DFT results

Crystal; Space group; Theory; Calculated band gap [eV]
LiCu2SbSe4; I-42m; HSE06; 0.71